At the DFT-r2SCAN level, the (10-10) rhombohedral Ba7Nb(BO3)6 surface (R-3) (terminated by 2 O over BaB2O, from the bulk band edges) shows an ionization energy of 2.0 eV.

According to PBE0, a defect pair of a substitutional Ga impurity at the Al site and a substitutional Ga impurity at the Al site in theta-Al2O3 (remark: some electrons of Ga_Al–Ga_Al(-2) may be the host's own; the host may rearrange around Ga_Al–Ga_Al(-2)) has a charge-state transition level (2−/0) referenced to the VBM of 6.92 eV.

At the r²SCAN+rVV10 with HSE06 band edges level, a substitutional vanadium impurity at the Zn site in orthorhombic CdZn4Te4Se (Imm2) (Wyck. 4d, x/a = 0, y/b = 0.4, z/c = 0.03) shows a zero-phonon line energy E_ZPL for capture of an electron by the defect with charge +1 of 1.17 eV, a Franck-Condon shift d_FC for capture of an electron by a center of charge +1 of 0.24 eV, a mean phonon energy of the q → q − 1 electron-capture transition with q = +1 of 18 meV, a S (Huang–Rhys, lower bound) for e⁻ capture at q = +1 of 13.5, a classical barrier for electron capture by multiphonon emission at a center of charge +1 of 0.88 eV and a PL peak position for radiative electron capture by the +1 charge state of 0.92 eV.

According to r²SCAN with HSE06 band edges, In vacancy in In6S7 (P21/m) (site 2e at 0.47 0.25 0.78) has a charge-state transition level (+/3+) referenced to the VBM of 0.13 eV, a charge-state transition level (+/3+) under the CBM of 0.67 eV, a charge-state transition level (−/+) referenced to the VBM of 0.18 eV and a charge-state transition level (−/+) under the CBM of 0.62 eV.

At the r²SCAN+rVV10 level, orthorhombic GeS (Imm2) shows a monolayer thickness t (top to bottom atomic plane) of 2.60 Å, an interlayer distance in the bulk crystal of 6.01 Å and a nearest atom-pair distance across the interlayer gap of 3.45 Å.

According to RPA+ on r²SCAN's orbitals, interstitial Co (Co_i) diffusion in SnO2 (rutile, doubly positive, unpaired electrons: 3) (remark: this method missed its lab check) has an E_mig for diffusion along [0 0 1] of 0.27 eV.

At the r²SCAN with HSE06 band edges level, a substitutional K impurity at the Ba site in monoclinic BaSc2Si3O10 (P21/m) (remark: further charges may be stable) shows a zero-phonon line energy E_ZPL for capture of an electron by the defect with charge 0 of 5.42 eV, a Franck-Condon shift d_FC for capture of an electron by a center of charge 0 of 1.36 eV, a mean phonon energy of the q → q − 1 electron-capture transition with q = 0 of 75 meV, a S (Huang–Rhys, lower bound) for e⁻ capture at q = 0 of 18.2, a classical barrier for electron capture by multiphonon emission at a center of charge 0 of 3.04 eV and a PL peak position for radiative electron capture by the 0 charge state of 4.06 eV.

At the r²SCAN+rVV10 with HSE06 band edges level, a substitutional Li impurity at the Mg site in struvite (NH4MgPO4·6H2O) (remark: further charges may be stable) shows a PL FWHM (300 K, electron capture, initial charge 0) of 1.43 eV.